Relaxed structures from a DFT study of these cases:
- an O vacancy with added 2 H near the interface of SiO2 on Si0.5Ge0.5(001) strained to Si
- an O vacancy near the interface of SiO2 on Si0.5Ge0.5(001) strained to Si

They can include metastable forms and reference structures, such as a clean host or a free molecule. Learned potentials proposed many of the starting structures, and made any amorphous part.

A periodic cell (Ge44H8O68Si89), relaxed in r2SCAN:
209
Lattice="10.8886 0 0 0 10.8886 0 0.5626 0.159 30.5215" pbc="T T T"
O 2.867 8.153 0.134
O 8.381 2.663 0.253
Si 4.398 4.143 0.634
Si 1.693 7.08 0.588
Si 3.936 9.315 0.625
Si 1.318 1.235 0.706
Si 9.138 9.098 0.742
Si 7.285 1.54 0.765
Si 9.451 3.778 0.839
Si 7.501 7.344 0.753
Si 2.801 5.391 1.869
Ge 5.623 8.224 1.938
Ge 5.723 2.796 2.049
Si 8.315 5.492 1.989
Ge 0.14 8.228 1.96
Si 2.813 10.873 1.999
Si 8.282 10.816 2.114
Ge 0.111 2.63 2.175
Ge 4.21 6.759 3.303
Ge 4.221 1.381 3.354
Si 1.538 4.079 3.395
Ge 9.715 6.786 3.422
Si 1.493 9.548 3.425
Si 7.028 4.156 3.467
Si 6.882 9.547 3.48
Ge 9.626 1.258 3.555
Si 2.881 8.171 4.736
Si 2.894 2.758 4.784
Si 8.328 2.76 4.848
Ge 0.174 5.393 4.846
Ge 5.565 5.429 4.825
Si 8.31 8.186 4.788
Ge 0.152 10.804 4.925
Ge 5.534 10.893 4.865
Ge 1.555 1.378 6.221
Ge 6.968 1.391 6.237
Si 4.207 4.074 6.226
Ge 1.573 6.813 6.205
Ge 6.98 6.819 6.219
Si 4.159 9.505 6.213
Si 9.669 4.062 6.252
Si 9.618 9.478 6.263
Si 2.881 5.415 7.62
Si 8.306 5.402 7.615
Ge 0.155 8.165 7.635
Ge 5.582 8.21 7.627
Si 2.846 10.848 7.622
Si 8.296 10.863 7.627
Ge 0.165 2.739 7.66
Ge 5.594 2.765 7.654
Ge 4.193 1.345 9.013
Si 1.569 4.077 9.034
Ge 4.208 6.797 9.043
Ge 9.656 6.761 9.024
Si 1.515 9.526 9.041
Si 6.958 9.55 9.039
Ge 9.635 1.343 9.053
Si 6.993 4.088 9.056
Si 2.898 2.74 10.433
Ge 11.061 5.381 10.429
Si 2.863 8.198 10.434
Si 8.306 8.174 10.379
Ge 5.568 10.882 10.449
Si 8.313 2.744 10.47
Ge 5.606 5.413 10.459
Ge 11.024 10.843 10.466
Ge 1.57 1.354 11.836
Si 9.706 4.055 11.848
Ge 1.543 6.786 11.837
Ge 7.005 6.823 11.842
Si 4.188 9.541 11.841
Si 9.598 9.482 11.809
Ge 6.918 1.398 11.887
Si 4.234 4.06 11.859
Si 2.917 5.411 13.231
Si 8.381 5.424 13.199
Ge 10.962 8.127 13.206
Ge 5.588 8.223 13.219
Si 8.226 10.794 13.182
Ge 11.091 2.721 13.265
Si 2.874 10.863 13.276
Ge 5.559 2.791 13.389
Ge 9.624 1.237 14.502
Si 1.473 9.452 14.545
Si 1.599 4.108 14.648
Ge 4.253 6.82 14.64
Si 7.09 4.182 14.661
Ge 9.616 6.784 14.722
Si 6.912 9.532 14.688
Ge 4.122 1.36 14.802
Si 8.377 2.66 15.933
Si 10.955 10.72 15.869
Si 2.797 8.161 15.962
Ge 11.094 5.405 16.054
Ge 5.857 5.705 16.078
Si 8.254 8.209 16.093
Si 2.978 2.984 16.214
Ge 5.609 10.895 16.182
O 1.073 0.907 16.594
H 5.84 2.767 16.647
Si 4.914 3.865 17.069
Si 10.059 3.626 17.219
Si 7.33 1.18 17.426
Si 1.747 6.619 17.369
Si 3.984 9.585 17.359
Si 9.442 9.736 17.366
Si 0.778 2.033 17.727
O 2.253 2.735 17.707
H 2.821 5.691 17.823
Ge 6.94 7.134 17.805
O 8.425 10.924 17.877
H 3.061 10.526 18.056
H 9.618 4.05 18.557
O 5.133 3.924 18.698
O 1.085 7.267 18.717
O 9.959 8.981 18.731
O 6.944 1.967 18.815
Si 5.331 8.532 18.901
O 11.219 1.225 19.055
Si 6.429 3.347 19.488
O 7.632 4.441 19.545
O 9.607 6.428 19.509
Si 10.626 7.699 19.476
Si 8.037 6.015 19.71
O 5.926 9.831 19.74
O 4.733 7.514 20.052
Si 10.943 1.247 20.644
O 9.354 1.189 21.009
O 5.917 3.053 20.972
O 11.051 8.157 20.967
O 0.702 2.612 21.179
Si 5.655 10.391 21.244
O 4.658 0.769 21.339
O 7.758 6.36 21.286
O 0.727 10.79 21.266
O 3.297 2.976 21.533
Si 4.564 7.657 21.663
Si 4.739 2.323 21.795
O 7.063 10.879 21.839
O 1.612 4.97 21.906
Si 10.959 9.458 21.922
O 3.036 7.282 22.027
Si 8.609 0.27 22.13
Si 1.814 3.352 22.076
O 4.964 9.177 22.076
O 9.383 9.74 22.191
O 5.511 6.642 22.481
Si 7.015 6.11 22.711
Si 2.332 6.075 22.842
O 7.005 4.547 23.164
O 5.208 2.522 23.336
O 0.819 9.171 23.317
O 8.722 1.011 23.554
O 1.549 2.828 23.578
O 3.476 5.249 23.634
O 1.331 6.681 23.949
O 7.676 6.973 23.911
Si 6.217 3.509 24.142
H 2.007 3.231 24.323
Si 0.665 8.055 24.474
O 10.009 7.754 24.744
Si 8.098 1.222 25.021
O 7.215 2.579 25.006
O 5.36 4.398 25.19
Si 3.928 5.131 25.17
Si 8.584 7.224 25.226
O 7.204 10.805 25.427
O 2.768 4.199 25.825
O 4.03 6.589 25.843
O 1.346 8.579 25.826
O 9.339 1.434 26.035
O 8.742 5.817 26.031
O 7.972 8.37 26.203
O 5.45 8.836 26.209
H 2.802 10.591 26.326
Si 6.894 9.56 26.428
O 0.78 2.679 26.67
Si 4.554 7.677 26.924
Si 2.143 9.434 26.942
Si 2.054 3.56 27.125
Si 10.175 2.235 27.156
O 9.381 3.614 27.498
Si 8.989 5.192 27.505
O 3.27 8.426 27.571
O 3.142 2.616 27.854
O 5.3 4.17 27.927
O 6.928 10.181 27.93
O 5.428 6.851 28.022
O 1.645 4.779 28.091
O 1.107 9.966 28.069
O 10.203 6.038 28.201
O 5.409 1.466 28.254
O 7.62 5.359 28.342
O 10.364 1.194 28.39
Si 4.592 2.832 28.529
Si 6.035 5.462 28.602
Si 6.174 0.241 29.001
Si 0.601 5.536 29.06
Si 11.027 10.767 29.085
O 9.914 9.745 29.685
O 1.42 6.729 29.78
H 7.762 7.277 29.844
O 5.105 10.223 29.818
O 7.261 0.918 29.978
O 4.444 3.131 30.116
O 10.93 4.467 30.123
H 2.446 2.283 30.216
O 5.761 5.395 30.206
O 0.949 0.324 30.406

A periodic cell (Ge44H8O68Si89, charge +1, net moment 1 μB), relaxed in r2SCAN:
209
Lattice="10.8886 0 0 0 10.8886 0 0.5626 0.159 30.5215" pbc="T T T"
O 2.866 8.148 0.133
O 8.381 2.661 0.249
Si 4.388 4.143 0.633
Si 1.691 7.076 0.584
Si 3.936 9.31 0.623
Si 1.314 1.226 0.7
Si 9.13 9.095 0.74
Si 7.282 1.539 0.758
Si 9.452 3.774 0.833
Si 7.497 7.339 0.753
Si 2.796 5.39 1.872
Ge 5.62 8.219 1.94
Ge 5.718 2.793 2.042
Si 8.313 5.487 1.986
Ge 0.135 8.225 1.954
Si 2.81 10.868 1.996
Si 8.275 10.814 2.112
Ge 0.11 2.625 2.17
Ge 4.207 6.755 3.305
Ge 4.217 1.379 3.351
Si 1.534 4.074 3.395
Ge 9.713 6.783 3.419
Si 1.489 9.543 3.422
Si 7.023 4.151 3.463
Si 6.878 9.543 3.479
Ge 9.623 1.255 3.55
Si 2.877 8.167 4.735
Si 2.891 2.755 4.784
Si 8.324 2.755 4.845
Ge 0.169 5.389 4.844
Ge 5.561 5.422 4.827
Si 8.308 8.182 4.787
Ge 0.147 10.799 4.923
Ge 5.53 10.889 4.862
Ge 1.552 1.371 6.219
Ge 6.966 1.384 6.235
Si 4.202 4.069 6.231
Si 9.665 4.058 6.25
Ge 1.569 6.808 6.204
Ge 6.979 6.814 6.217
Si 4.155 9.501 6.211
Si 9.615 9.473 6.266
Si 2.874 5.412 7.625
Si 8.304 5.397 7.614
Ge 0.154 8.159 7.637
Ge 5.58 8.205 7.623
Si 2.842 10.841 7.623
Si 8.291 10.857 7.63
Ge 0.164 2.735 7.656
Ge 5.591 2.755 7.654
Ge 4.19 1.334 9.015
Si 1.561 4.071 9.038
Ge 4.204 6.798 9.042
Ge 9.658 6.752 9.027
Si 1.514 9.519 9.045
Si 6.955 9.54 9.041
Ge 9.636 1.34 9.051
Si 6.989 4.084 9.053
Si 2.898 2.733 10.432
Ge 11.056 5.371 10.443
Si 2.861 8.194 10.443
Si 8.306 8.162 10.379
Si 8.314 2.745 10.464
Ge 5.598 5.408 10.454
Ge 11.023 10.839 10.467
Ge 5.56 10.865 10.456
Ge 1.568 1.354 11.837
Ge 1.55 6.773 11.848
Ge 7.001 6.808 11.838
Si 9.598 9.473 11.804
Ge 6.921 1.395 11.868
Si 9.691 4.05 11.866
Si 4.226 4.06 11.858
Si 4.178 9.534 11.866
Si 8.357 5.417 13.223
Ge 10.965 8.119 13.202
Ge 5.589 8.196 13.226
Si 8.223 10.792 13.164
Ge 11.087 2.714 13.272
Si 2.918 5.393 13.257
Si 2.863 10.874 13.294
Ge 5.565 2.789 13.37
Ge 9.633 1.207 14.493
Si 1.474 9.439 14.547
Si 1.593 4.088 14.673
Si 7.086 4.127 14.683
Ge 4.286 6.773 14.675
Ge 9.613 6.783 14.722
Si 6.915 9.53 14.663
Ge 4.161 1.376 14.797
Si 8.415 2.65 15.924
Si 10.969 10.71 15.885
Si 2.811 8.149 15.95
Ge 11.075 5.4 16.072
Si 8.29 8.258 16.076
Si 3.021 2.96 16.218
Ge 5.964 5.677 16.151
Ge 5.597 10.871 16.153
O 1.1 0.923 16.557
Si 4.331 4.532 17.235
Si 7.307 1.171 17.334
Si 10.085 3.607 17.255
Si 1.665 6.7 17.371
Si 3.961 9.594 17.353
Si 9.437 9.781 17.396
Si 0.822 2.008 17.729
O 2.33 2.654 17.745
H 2.791 5.735 17.828
Ge 6.968 7.233 17.794
O 8.396 10.965 17.884
H 3.04 10.544 18.038
O 6.794 2.033 18.645
H 9.632 3.99 18.606
O 1.031 7.399 18.701
O 4.904 3.885 18.848
O 9.861 9.028 18.797
Si 5.319 8.57 18.895
O 11.237 1.172 19.033
O 7.517 4.521 19.378
Si 6.44 3.345 19.462
H 4.172 3.697 19.478
O 9.601 6.436 19.496
Si 10.573 7.75 19.501
Si 8.017 6.076 19.671
O 5.91 9.872 19.729
O 4.756 7.53 20.048
Si 10.994 1.24 20.629
O 9.41 1.246 21.024
O 6.012 3.009 20.951
O 11.008 8.163 20.999
O 0.826 2.604 21.094
Si 5.677 10.411 21.244
O 3.429 3.089 21.306
O 7.756 6.299 21.265
O 0.751 10.785 21.273
O 4.658 0.78 21.359
Si 4.59 7.674 21.665
Si 4.789 2.331 21.783
O 7.089 10.946 21.784
O 1.676 4.976 21.865
Si 10.958 9.474 21.949
Si 1.936 3.368 21.971
O 3.057 7.307 22.02
Si 8.63 0.328 22.131
O 5.015 9.187 22.08
O 9.389 9.793 22.21
O 5.528 6.64 22.463
Si 7.028 6.101 22.71
Si 2.35 6.096 22.832
O 7.005 4.541 23.167
O 5.176 2.579 23.322
O 0.822 9.182 23.336
O 1.836 2.737 23.445
O 8.7 1.072 23.55
O 3.49 5.276 23.631
O 1.312 6.68 23.908
O 7.702 6.971 23.889
H 2.178 3.188 24.226
Si 6.205 3.531 24.164
Si 0.668 8.05 24.482
O 10.013 7.755 24.75
Si 8.079 1.228 25.029
O 7.17 2.571 25.021
O 5.352 4.428 25.197
Si 3.911 5.148 25.181
Si 8.586 7.223 25.228
O 7.198 10.796 25.401
O 2.751 4.189 25.791
O 1.369 8.545 25.829
O 3.997 6.6 25.858
O 9.319 1.44 26.037
O 8.735 5.815 26.027
O 7.962 8.37 26.19
O 5.442 8.832 26.199
H 2.78 10.59 26.316
Si 6.883 9.56 26.42
O 0.767 2.673 26.646
Si 4.545 7.686 26.936
Si 2.137 9.433 26.947
Si 2.039 3.557 27.105
Si 10.166 2.236 27.157
O 9.378 3.617 27.495
Si 8.982 5.195 27.508
O 3.273 8.446 27.589
O 3.132 2.624 27.836
O 5.288 4.173 27.923
O 6.919 10.193 27.913
O 5.424 6.852 28.02
O 1.627 4.783 28.059
O 1.083 9.959 28.056
O 10.194 6.043 28.202
O 5.393 1.467 28.254
O 7.61 5.358 28.337
O 10.359 1.194 28.386
Si 4.578 2.836 28.526
Si 6.026 5.462 28.603
Si 6.166 0.244 28.998
Si 0.597 5.534 29.051
Si 11.015 10.764 29.083
O 9.9 9.745 29.683
O 1.426 6.72 29.773
H 7.755 7.273 29.844
O 5.109 10.216 29.816
O 7.258 0.922 29.968
O 4.426 3.137 30.111
O 10.931 4.461 30.113
H 2.44 2.271 30.206
O 5.753 5.393 30.206
O 0.946 0.315 30.401

A periodic cell (Ge44H8O68Si89, charge +1, net moment 1 μB), relaxed in r2SCAN:
209
Lattice="10.8886 0 0 0 10.8886 0 0.5626 0.159 30.5215" pbc="T T T"
O 2.854 8.163 0.144
O 8.372 2.667 0.257
Si 4.39 4.14 0.612
Si 1.687 7.081 0.579
Si 3.928 9.324 0.622
Si 1.308 1.234 0.692
Si 9.13 9.101 0.732
Si 7.278 1.537 0.755
Si 9.445 3.782 0.831
Si 7.489 7.346 0.75
Si 2.8 5.394 1.869
Ge 5.614 8.229 1.942
Ge 5.708 2.793 2.042
Si 8.304 5.495 1.992
Ge 0.128 8.229 1.959
Si 2.803 10.881 2.004
Si 8.279 10.819 2.119
Ge 0.106 2.632 2.171
Ge 4.2 6.768 3.302
Ge 4.211 1.389 3.357
Si 1.529 4.084 3.389
Ge 9.704 6.792 3.422
Si 1.481 9.552 3.418
Si 7.009 4.157 3.459
Si 6.874 9.553 3.48
Ge 9.618 1.269 3.552
Si 2.869 8.179 4.749
Si 2.882 2.768 4.797
Ge 5.553 5.439 4.834
Si 8.301 8.192 4.801
Si 8.312 2.768 4.86
Ge 0.166 5.399 4.851
Ge 0.143 10.809 4.933
Ge 5.527 10.902 4.873
Ge 1.543 1.383 6.226
Ge 6.956 1.397 6.25
Si 4.191 4.091 6.236
Ge 1.557 6.821 6.213
Ge 6.968 6.825 6.225
Si 4.15 9.518 6.218
Si 9.658 4.074 6.255
Si 9.609 9.488 6.271
Si 2.862 5.432 7.649
Si 8.298 5.414 7.635
Ge 5.57 8.218 7.642
Si 2.84 10.861 7.644
Ge 0.151 2.747 7.674
Ge 5.58 2.781 7.672
Ge 0.145 8.175 7.659
Si 8.288 10.87 7.653
Ge 4.177 1.37 9.029
Ge 9.64 6.777 9.044
Ge 9.63 1.354 9.071
Si 1.54 4.09 9.053
Si 6.982 4.102 9.073
Ge 4.193 6.818 9.061
Si 1.508 9.539 9.059
Si 6.945 9.555 9.054
Si 8.287 8.18 10.418
Si 2.88 2.764 10.465
Si 8.301 2.751 10.496
Ge 5.59 5.431 10.484
Ge 11.027 5.389 10.469
Si 2.856 8.223 10.473
Ge 5.561 10.905 10.464
Ge 11.025 10.861 10.499
Ge 1.538 6.788 11.848
Si 9.587 9.501 11.827
Ge 1.56 1.383 11.873
Ge 6.908 1.411 11.91
Si 4.223 4.08 11.885
Si 9.664 4.061 11.895
Ge 6.977 6.829 11.882
Si 4.183 9.589 11.869
Ge 10.954 8.131 13.207
Si 8.221 10.816 13.218
Ge 11.075 2.744 13.316
Si 2.913 5.433 13.27
Si 8.294 5.387 13.271
Ge 5.583 8.272 13.252
Si 2.899 10.932 13.331
Ge 5.548 2.801 13.418
Si 1.476 9.491 14.502
Ge 9.589 1.275 14.551
Si 1.614 4.112 14.689
Ge 9.585 6.771 14.681
Ge 4.233 6.881 14.655
Si 6.915 9.565 14.737
Si 6.993 4.158 14.791
Ge 4.169 1.421 14.903
Si 10.969 10.725 15.84
Si 8.333 2.647 16.045
Ge 11.041 5.41 16.022
Si 2.772 8.239 15.957
Si 8.271 8.18 16.073
Ge 5.759 5.744 16.153
Si 3.022 3.05 16.314
Ge 5.639 10.924 16.286
O 1.093 0.884 16.591
Si 10.078 3.625 17.232
Si 1.689 6.657 17.277
Si 9.543 9.632 17.318
Si 3.996 9.582 17.404
Si 4.558 4.319 17.499
H 2.782 5.686 17.492
Si 7.438 1.079 17.575
Si 0.773 1.998 17.728
O 2.25 2.685 17.762
Ge 6.997 7.115 17.801
O 8.513 10.778 17.858
O 5.794 3.354 18.003
H 3.097 10.505 18.155
H 9.736 4.059 18.594
O 10.114 8.879 18.652
H 3.985 4.843 18.76
O 1.181 7.12 18.758
Si 5.391 8.502 18.896
O 11.161 1.2 19.039
O 7.309 1.742 19.078
Si 6.651 3.197 19.364
O 9.66 6.386 19.529
Si 10.718 7.621 19.48
O 7.733 4.393 19.555
Si 8.089 5.978 19.702
O 6.01 9.798 19.718
O 4.779 7.492 20.042
Si 10.913 1.234 20.636
O 5.701 3.207 20.651
O 9.338 1.165 21.034
O 11.128 8.129 20.953
O 4.708 0.812 21.15
O 0.647 2.622 21.144
O 7.745 6.379 21.245
Si 5.669 10.405 21.191
O 0.721 10.784 21.247
O 3.225 2.944 21.477
Si 4.709 2.365 21.611
Si 4.564 7.681 21.645
O 1.589 4.977 21.88
Si 10.969 9.438 21.891
O 7.047 10.866 21.874
Si 1.763 3.355 22.043
O 3.04 7.274 21.988
O 4.901 9.229 22.01
Si 8.61 0.206 22.128
O 9.374 9.668 22.1
O 5.529 6.716 22.503
Si 7.024 6.141 22.683
Si 2.328 6.077 22.81
O 5.279 2.536 23.118
O 7.005 4.568 23.093
O 0.798 9.181 23.306
O 1.499 2.835 23.547
O 8.785 0.879 23.578
O 3.472 5.24 23.593
O 1.344 6.694 23.926
O 7.719 6.969 23.887
Si 6.225 3.487 24.027
H 1.954 3.242 24.291
Si 0.675 8.063 24.463
O 10.031 7.747 24.774
O 7.223 2.542 24.873
Si 8.1 1.189 24.996
O 5.335 4.304 25.108
Si 3.933 5.096 25.124
Si 8.595 7.219 25.221
O 7.179 10.805 25.44
O 2.755 4.198 25.797
O 4.082 6.542 25.818
O 1.375 8.601 25.799
O 9.308 1.444 26.041
O 8.733 5.811 26.031
O 7.965 8.363 26.191
O 5.441 8.822 26.2
Si 6.883 9.547 26.424
H 2.843 10.586 26.378
O 0.775 2.672 26.653
Si 4.56 7.645 26.903
Si 2.162 9.418 26.946
Si 10.171 2.231 27.145
Si 2.052 3.554 27.099
O 9.391 3.613 27.508
Si 8.993 5.19 27.501
O 3.267 8.373 27.557
O 3.146 2.615 27.827
O 5.315 4.163 27.91
O 6.916 10.156 27.935
O 5.439 6.843 28.016
O 1.645 4.764 28.084
O 1.116 9.934 28.077
O 5.414 1.464 28.249
O 10.208 6.041 28.194
O 10.375 1.182 28.376
O 7.632 5.354 28.356
Si 4.594 2.831 28.505
Si 6.045 5.456 28.591
Si 6.171 0.234 28.991
Si 0.605 5.531 29.045
Si 11.032 10.755 29.071
O 9.91 9.743 29.682
O 1.426 6.722 29.775
H 7.747 7.275 29.844
O 5.095 10.233 29.823
O 7.26 0.906 29.977
O 4.431 3.135 30.095
O 10.928 4.476 30.125
H 2.434 2.287 30.205
O 5.76 5.39 30.198
O 0.945 0.315 30.404

A periodic cell (Ge44H8O68Si89, charge +2), relaxed in r2SCAN:
209
Lattice="10.8886 0 0 0 10.8886 0 0.5626 0.159 30.5215" pbc="T T T"
O 2.864 8.145 0.139
O 8.381 2.658 0.252
Si 4.387 4.138 0.633
Si 1.69 7.072 0.582
Si 3.935 9.308 0.623
Si 1.314 1.221 0.701
Si 9.129 9.091 0.739
Si 7.282 1.535 0.756
Si 9.454 3.771 0.829
Si 7.496 7.334 0.753
Si 2.796 5.387 1.874
Ge 5.62 8.216 1.939
Ge 5.718 2.789 2.043
Si 8.314 5.484 1.987
Ge 0.134 8.222 1.954
Si 2.811 10.865 2
Si 8.276 10.81 2.111
Ge 0.112 2.623 2.169
Ge 4.207 6.754 3.304
Ge 4.218 1.377 3.351
Si 1.533 4.071 3.394
Ge 9.713 6.78 3.419
Si 1.489 9.539 3.422
Ge 9.623 1.253 3.547
Si 7.022 4.148 3.463
Si 6.878 9.54 3.477
Si 2.877 8.165 4.737
Si 2.892 2.754 4.785
Si 8.325 2.753 4.845
Ge 0.169 5.386 4.844
Ge 5.559 5.421 4.827
Si 8.308 8.181 4.787
Ge 0.146 10.797 4.921
Ge 5.53 10.886 4.862
Ge 1.552 1.368 6.216
Ge 6.966 1.381 6.233
Si 4.199 4.071 6.233
Si 9.665 4.057 6.249
Ge 1.571 6.802 6.204
Ge 6.978 6.812 6.215
Si 4.157 9.501 6.21
Si 9.614 9.474 6.265
Ge 5.592 2.755 7.65
Si 2.872 5.411 7.635
Si 8.303 5.397 7.614
Ge 0.155 8.158 7.632
Ge 5.582 8.204 7.623
Si 2.842 10.841 7.623
Si 8.29 10.856 7.635
Ge 0.166 2.735 7.655
Ge 4.189 1.34 9.011
Ge 9.636 1.344 9.05
Si 1.552 4.069 9.046
Si 6.986 4.083 9.05
Ge 4.207 6.803 9.046
Ge 9.657 6.756 9.023
Si 1.514 9.515 9.04
Si 6.953 9.538 9.044
Si 2.897 2.732 10.436
Si 2.862 8.2 10.449
Si 8.308 8.162 10.384
Si 8.311 2.748 10.463
Ge 5.603 5.408 10.457
Ge 11.041 5.374 10.45
Ge 11.025 10.836 10.461
Ge 5.556 10.871 10.453
Ge 1.566 1.344 11.835
Ge 1.548 6.774 11.843
Ge 7.008 6.805 11.848
Si 9.599 9.48 11.803
Ge 6.923 1.394 11.864
Si 4.225 4.065 11.856
Si 9.671 4.056 11.876
Si 4.177 9.547 11.868
Ge 11.074 2.707 13.248
Ge 10.973 8.125 13.202
Ge 5.599 8.211 13.215
Si 8.225 10.798 13.166
Si 2.913 5.395 13.257
Si 8.343 5.415 13.268
Si 2.867 10.882 13.316
Ge 5.567 2.795 13.362
Ge 9.63 1.224 14.491
Si 1.583 4.065 14.645
Si 1.457 9.453 14.561
Si 7.051 4.121 14.724
Ge 4.286 6.791 14.654
Ge 9.621 6.812 14.733
Si 6.92 9.532 14.661
Ge 4.188 1.385 14.805
Si 8.407 2.644 15.942
Si 10.968 10.748 15.889
Si 2.854 8.185 15.957
Ge 11.067 5.348 16.063
Si 8.294 8.281 16.09
Si 2.984 2.944 16.212
Ge 5.935 5.722 16.181
Ge 5.615 10.871 16.159
O 1.107 0.959 16.561
Si 4.275 4.555 17.219
Si 10.061 3.599 17.29
Si 1.648 6.71 17.275
Si 7.313 1.163 17.36
Si 3.974 9.628 17.381
Si 9.459 9.799 17.403
H 3.085 5.604 17.655
Si 0.811 2.018 17.755
O 2.31 2.696 17.758
Ge 6.975 7.267 17.812
O 8.406 10.964 17.94
H 3.034 10.58 18.036
O 6.716 2.082 18.599
H 9.615 4.01 18.633
O 1.11 7.238 18.708
O 9.996 8.985 18.727
O 4.82 3.98 18.838
Si 5.327 8.595 18.921
O 11.238 1.167 19.045
O 7.477 4.556 19.339
Si 6.388 3.395 19.432
H 4.106 3.736 19.478
O 9.614 6.428 19.477
Si 10.639 7.699 19.483
Si 8.024 6.092 19.674
O 5.931 9.886 19.747
O 4.747 7.546 20.049
Si 10.987 1.236 20.646
O 5.963 3.052 20.913
O 9.402 1.229 21.028
O 11.079 8.146 20.962
O 0.802 2.61 21.1
O 4.657 0.796 21.337
O 3.4 3.093 21.278
O 7.775 6.299 21.263
Si 5.675 10.425 21.264
O 0.755 10.779 21.273
Si 4.586 7.682 21.674
Si 4.765 2.348 21.765
O 7.082 10.955 21.818
O 1.664 4.98 21.879
Si 10.968 9.451 21.927
Si 1.919 3.371 21.976
O 3.058 7.299 22.023
Si 8.639 0.29 22.135
O 4.997 9.2 22.082
O 9.383 9.741 22.127
O 5.543 6.652 22.449
Si 7.037 6.103 22.712
Si 2.355 6.093 22.849
O 7.003 4.539 23.146
O 5.165 2.59 23.295
O 0.803 9.167 23.324
O 1.845 2.726 23.442
O 8.763 0.985 23.571
O 3.502 5.268 23.631
O 1.325 6.681 23.925
O 7.711 6.967 23.89
Si 6.211 3.521 24.144
H 2.176 3.172 24.231
Si 0.667 8.05 24.491
O 10.016 7.745 24.763
Si 8.095 1.198 25.027
O 7.191 2.543 24.957
O 5.365 4.406 25.192
Si 3.923 5.129 25.184
Si 8.588 7.214 25.239
O 7.194 10.783 25.404
O 2.758 4.171 25.786
O 1.374 8.571 25.821
O 4.008 6.58 25.863
O 8.731 5.804 26.031
O 9.312 1.432 26.053
O 7.959 8.36 26.196
O 5.438 8.821 26.199
H 2.801 10.595 26.342
Si 6.879 9.549 26.425
O 0.764 2.668 26.644
Si 4.545 7.673 26.939
Si 2.146 9.436 26.956
Si 2.038 3.55 27.103
Si 10.167 2.231 27.165
O 9.379 3.611 27.504
Si 8.981 5.187 27.514
O 3.269 8.429 27.588
O 3.127 2.619 27.843
O 5.283 4.171 27.926
O 6.913 10.185 27.916
O 5.426 6.849 28.028
O 1.626 4.782 28.051
O 1.091 9.954 28.067
O 10.191 6.041 28.206
O 5.393 1.466 28.256
O 7.609 5.35 28.345
O 10.368 1.193 28.397
Si 4.574 2.832 28.528
Si 6.026 5.457 28.607
Si 6.164 0.241 28.997
Si 0.599 5.53 29.047
Si 11.019 10.758 29.089
O 9.9 9.74 29.685
O 1.428 6.714 29.774
H 7.753 7.265 29.845
O 5.105 10.216 29.82
O 7.258 0.915 29.971
O 4.423 3.132 30.115
O 10.936 4.456 30.113
H 2.438 2.263 30.204
O 5.753 5.389 30.211
O 0.942 0.304 30.415
